Computed values

Q: What does r²SCAN give for In₆P₃NSb₂ (No. 156)?
A: The reflectance at 589 nm is 33.38 %, the refractive index at 589 nm is 3.585, the extinction coefficient at 589 nm is 0.709, the refractive index at 193 nm is 1.177 and the extinction coefficient at 193 nm is 2.278.